* CrAlMgO₄ spinel (Imma), (001) face, outermost layer half a plane of Al₂O₄, subsurface Mg: r²SCAN+U offset of occupied surface levels above the VB edge 0.30 eV, depth of empty surface states below the conduction band minimum 0.98 eV, half the trace of the surface stress tensor (tensile positive) 0.6 N/m
* barytocalcite Ba₀.₅Ca₀.₅CO₃, (100) face, outermost layer O, subsurface 2 O: r²SCAN offset of occupied surface levels above the VB edge 0.25 eV, half the trace of the surface stress tensor (tensile positive) 1.0 N/m
* Mn₄Sr₇O₁₂ (P2₁/c), (010) face, outermost layer O, subsurface O, SrMn and O: r²SCAN+U offset of occupied surface levels above the VB edge 0.10 eV, depth of empty surface states below the conduction band minimum 1.52 eV, half the trace of the surface stress tensor (tensile positive) -1.3 N/m
* SnZrGe₂O₇ (C2), (100) face, outermost layer O, subsurface half a plane of O, Ge, half a plane of O and ZrSnO: r²SCAN offset of occupied surface levels above the VB edge 0.13 eV, depth of empty surface states below the conduction band minimum 0.52 eV, half the trace of the surface stress tensor (tensile positive) 0.5 N/m
* AgSn2(PO4)3 (R-3c), (10-14) surface, ending in O over O and Sn: r²SCAN offset of occupied surface levels above the VB edge 0.60 eV, depth of empty surface states below the conduction band minimum 0.79 eV, half the trace of the surface stress tensor (tensile positive) 1.4 N/m
* TaCu₂LaBa₂O₈ (P4/mmm), (103) face, outermost layer half a plane of O, subsurface O: r²SCAN offset of occupied surface levels above the VB edge 0.38 eV, half the trace of the surface stress tensor (tensile positive) 0.9 N/m
* MgV₂O₆ (magnesium metavanadate) (C2/c), (110) face, outermost layer O (out of VO), subsurface V (out of VO) and O: r²SCAN offset of occupied surface levels above the VB edge 0.32 eV, half the trace of the surface stress tensor (tensile positive) 0.6 N/m
* AuBiCl₆ (P1̄), (101) face, outermost layer Cl (out of 4 Cl), subsurface Cl, Cl, 3 Cl (out of 4 Cl) and Cl: r²SCAN+rVV10 offset of occupied surface levels above the VB edge 0.76 eV, depth of empty surface states below the conduction band minimum 0.11 eV, half the trace of the surface stress tensor (tensile positive) 0.1 N/m